Calculated properties

With DFT-LDA, we obtain for the (11$\bar{2}$0) Hg$_{2}$Zn$_{2}$Se$_{2}$TeS surface (space group #160) (4.3 Å film) a theoretical band gap of 1.7 eV. Calculations on $\mathrm{H_{N}}$ in rock-salt hafnium nitride (space group #225) (1 in 16) with GGA-PBE yield a substitution energy of 2.8 eV. Calculations on the (0001) hcp nickel surface (space group #194) (10.2 Å film) with DFT-LDA yield a theoretical band gap of 0.0 eV. Experiment gives bulk Ni (Fm-3m) a band gap of 0 eV (a metal, no gap). With GGA-PBEsol, we obtain for the (101) alpha-tungsten disilicide surface (8.9 Å film) a work function of 5.1 eV. Experiment gives WSi2 (I4/mmm) a work function of 4.7 eV (300 K). With LAK, we obtain for the (11$\bar{2}$0) Mg$_{2}$CdZnS$_{4}$ surface (space group #166) (3.7 Å film) an electron affinity of 3.5 eV. Calculations on a two-dimensional structure of SnPtSe$_{2}$S$_{2}$ with GGA-PBEsol yield a formation energy of -0.4 eV per atom. With SevenNet-l3i5 (machine-learned potential), we obtain for NaLiBaSrH$_{6}$ (space group #119) an energy of mixing from NaLiBa2H6 and NaLiSr2H6 in the Fm-3m structure of 5.323 meV/atom. Calculations on a two-dimensional structure of Hf$_{2}$Sn$_{2}$TeS$_{3}$Se$_{4}$ with RPBE yield an energy of mixing from HfSnS2Se2 and HfSnTe2Se2 as such sheets of -13.15 meV/atom. With MACE-MPA-0 (machine-learned potential), we obtain for Na4BrCl3 (space group Pm-3m) a bulk modulus of 21 GPa. Calculations on neutral $\mathrm{C_{i}}$ in D023 zirconium trialuminide (space group #139) (40-atom cell, Al-rich) with r²SCAN yield a formation energy of 1.4 eV. With GGA-PBE, we obtain for $\mathrm{Ge_{In}}$ (4-fold site) in Ca$_{2}$In$_{2}$O$_{5}$ (space group #46) (1 in 8) a lattice constant a of 15.24 Å, a lattice constant b of 5.913 Å, a lattice constant c of 5.818 Å, a mean distance from the doped site to its 4 nearest neighbours of 1.821 Å and a change in volume per atom of -0.382 %. With DFT-LDA, we obtain for the (110) chalcopyrite-type copper indium telluride surface (8.7 Å film) a surface energy of 0.5 J/m². Calculations on $\mathrm{P_{S}}$ (site 2 of 4) in TiMoS$_{4}$ (space group #160) (1 in 16) with rev-vdW-DF2 yield a density of states within about 0.4 eV of the Fermi level of 0.255 states/eV per atom. Calculations on the (110) surface of Au2CuSn (space group P4mm) (10.1 Å film) with r²SCAN yield a work function of 4.7 eV. Calculations on $\mathrm{Pb_{Al}}$ in GaAl$_{2}$As$_{3}$ (space group #12) (1 in 10) with GGA-PBE yield a density of states within about 0.4 eV of the Fermi level of 0.420 states/eV per atom. Calculations on Hf$_{4}$ZrC$_{2}$N$_{3}$ (space group #44) with PET-OMat-S (machine-learned potential) yield a lowest optical phonon at the zone centre (negative if imaginary) of 94.35 cm⁻¹. With DFT-LDA, we obtain for the (10$\bar{1}$0) 4H-silicon carbide surface (10.7 Å film, hydrogen-capped) a theoretical smallest direct gap of 2.516 eV. As measured, bulk SiC (3C, F-43m) has a smallest direct gap of 6.0 eV (298 K). Calculations on $\mathrm{S_{As}}$ in indium arsenide (space group #119) (under -3% of biaxial strain in the (001) plane, 1 in 16) with GGA-PBEsol yield a lattice constant a of 4.175 Å, a lattice constant c of 6.314 Å, a mean distance from the doped site to its 4 nearest neighbours of 2.627 Å and a change in volume per atom of 0.390 %. With r²SCAN, we obtain for the (100) zirconium dioxide surface (space group #29) (5.3 Å film) an electron affinity of 3.4 eV. Measurements on ZrO2 (phase not stated) find an electron affinity of 2.4 eV. Calculations on the (100) MgHg$_{2}$ surface (space group #139) (5.9 Å film) with GGA-PBE yield a surface energy of 0.5 J/m². With TPSS, we obtain for YAlSc$_{4}$In$_{2}$N$_{8}$ (space group #12) (remark: doubtful: it includes the strain energy of another functional's geometry) a formation energy of -1.2 eV per atom. With r²SCAN, we obtain for W$_{2}$HfTiO$_{8}$ (space group #47) a volume of 11 Å³ per atom. With GGA-PBE, we obtain for the (010) surface of Rb2NiTe2 (space group Immm) (8.2 Å film) a mean distance to the nearest neighbour of 2.909 Å, a distance between the film's outermost nuclei of 6.710 Å and a shortest distance between two atoms of 2.557 Å. Calculations on the (001) surface of Ta3Nb2 (space group C2/m) (10.3 Å film) with GGA-PBEsol yield a work function of 3.4 eV.